crystal, space group, theory, result
Ba2AuGe3, P-6m2, r2SCAN, average Bader charge of Ba 1.28 e; average Bader charge of Au -0.95 e; average Bader charge of Ge -0.54 e
Fe4BaB4, P4_2/n, r2SCAN, average Bader charge of Ba 1.17 e; average Bader charge of Fe 0.37 e; average Bader charge of B -0.67 e
Ni2HfSi3, I4/mmm, r2SCAN, average Bader charge of Hf 1.77 e; average Bader charge of Ni -1.06 e; average Bader charge of Si 0.12 e
Sr2AgIn6, C2/m, r2SCAN, average Bader charge of Sr 1.34 e; average Bader charge of Ag -0.56 e; average Bader charge of In -0.35 e
ordered Hg0.5Zn0.5S, P-4m2, r2SCAN, average Bader charge of Hg 0.59 e; average Bader charge of Zn 0.97 e; average Bader charge of S -0.78 e
Nb2Ta4C5, C2/m, r2SCAN, average Bader charge of Ta 1.67 e; average Bader charge of Nb 1.60 e; average Bader charge of C -1.97 e
Pd9CrNb2, P4/mmm, r2SCAN, average Bader charge of Nb 1.51 e; average Bader charge of Cr 0.90 e; average Bader charge of Pd -0.44 e
AlZnPd2, P4/mmm, r2SCAN, average Bader charge of Pd -1.18 e; average Bader charge of Zn 0.44 e; average Bader charge of Al 1.92 e
bismuth tungsten oxide, P4_2/mnm, r2SCAN, average Bader charge of Bi 2.05 e; average Bader charge of W 3.13 e; average Bader charge of O -1.21 e
AuPd5, C2/m, r2SCAN, average Bader charge of Pd 0.03 e; average Bader charge of Au -0.16 e
MoWY2C3, Cm, r2SCAN, average Bader charge of Y 1.73 e; average Bader charge of W 1.01 e; average Bader charge of Mo 0.86 e; average Bader charge of C -1.77 e
NbCs2Br4F2, C2/m, r²SCAN+rVV10, average Bader charge of Cs 0.87 e; average Bader charge of Nb 2.27 e; average Bader charge of Br -0.65 e; average Bader charge of F -0.71 e